DFT results

When tetragonal ZrNb2Al4 intermetallic (I4/mmm, tetragonal) is calculated with r2SCAN+rVV10 with HSE06's edges, the Φ_Bn at the GaN(10−10) interface (r2SCAN+rVV10, HSE06 band edges) is 1.21 eV and the p-type Schottky barrier height on GaN(10−10) (r2SCAN+rVV10 with HSE06 band edges) is 2.04 eV.